amorphous Al2O3 with 7.2 OH/nm², reaction O-H* + Si(nPr)Cl3 → O-Si(nPr)Cl2* + HCl (Si(nPr)Cl3 = trichloro(propyl)silane), 1.11 nm² periodic slab model by rev-vdW-DF2//r2SCAN+rVV10 (remark: r2SCAN+rVV10 missed its lab check on barriers; a lower path may exist; an adduct forms first, over the path's highest saddle; one patch of a glass that a learned potential made; the slab has a lower form) => transition-state energy of an earlier step on adsorption (relative to the separated reactants) -0.44 eV